LDA run on Pb2TiVS6 (space group Pmm2), +1.6% biaxial strain in the (001) plane, other dimensions held finished: D(E_F) = 0.322 states/eV per atom, electron spin polarization in an energy window around E_F = 74.35 %, maximum local spin moment = 0.719 Bohr magnetons, energy relative to the unstrained structure = 5.096 meV per atom, average in-plane stress (tensile positive) = 2.360 GPa
WC run on PtBi4 (space group P4/nbm), +5.4% shear strain between [110] and [001] (remark: doubtful) finished: D(E_F) = 0.466 states/eV per atom